tetragonal GaNO4 in I-4 by r²SCAN -> theoretical bandgap 4.92 eV
HfZrTiGeO8 in I-4 by HSE06 -> theoretical bandgap 4.83 eV
zinc-blende BP in F-43m, (110) surface, 20.9 Å film by GGA-PBEsol -> theoretical bandgap 0.28 eV; vs experiment: bulk BP (F-43m): band gap = 2.0 eV (298 K)
NbOBrI in C2 by HSE06 -> theoretical bandgap 1.77 eV